* Sc/Mo co-substituted HfO<sub>2</sub> (monoclinic, P21/c) with cation fractions of 6.25% and 3.12%, respectively, fully relaxed, single Hf<sub>29</sub>Sc<sub>2</sub>MoO<sub>64</sub> SQS: DFT (LDA) (remark: not checked against measurements) mean optical permittivity 5.16
* polar orthorhombic HfO<sub>2</sub> (space group Pca2_1) with 6.25% of the cations replaced by Y and 3.12% of the anions replaced by H, fully relaxed, single Hf<sub>30</sub>Y<sub>2</sub>O<sub>62</sub>H<sub>2</sub> SQS: DFT (LDA) (remark: not checked against measurements) mean optical permittivity 5.13
* non-centrosymmetric orthorhombic Pca21 ZrO<sub>2</sub> with S on 1.56% of the anion positions, fully relaxed Zr<sub>32</sub>O<sub>63</sub>S supercell: r2SCAN+rVV10 (remark: not checked against measurements) mean optical permittivity 5.17
* monoclinic (P21/c) HfO2 with Se on 6.25% of the anion sites, stress-free, Hf32O60Se4 cell: r2SCAN+rVV10 (remark: not checked against measurements) mean optical permittivity 5.07
* polar orthorhombic (Pca21) HfO2 with Ca on 3.12% of the cation sites and Mo on 3.12% of the cation sites, stress-free, one quasi-random Hf30CaMoO64 cell: r2SCAN+rVV10 (remark: not checked against measurements) mean optical permittivity 4.85
* t-phase Hf<sub>0.25</sub>Zr<sub>0.75</sub>O<sub>2</sub> (space group P42/nmc) with 6.25 cation% Si, fully relaxed, single Zr<sub>23</sub>Hf<sub>7</sub>Si<sub>2</sub>O<sub>64</sub> SQS: DFT-HSE06 (remark: not checked against measurements; the tetragonal cell is distorted, and is tetragonal only on average) mean optical permittivity 4.56
* m-HfO<sub>2</sub> in P21/c with S replacing anions on 3.12% of anion sites, fully relaxed Hf<sub>32</sub>O<sub>62</sub>S<sub>2</sub> supercell: DFT-PBEsol (remark: not checked against measurements) mean optical permittivity 5.22
* polar orthorhombic ZrO<sub>2</sub> (space group Pca2_1) with 6.25% of the cations replaced by Al and 3.12% of the anions replaced by H, fully relaxed, single Zr<sub>30</sub>Al<sub>2</sub>O<sub>62</sub>H<sub>2</sub> SQS: DFT-HSE06 (remark: not checked against measurements) mean optical permittivity 4.64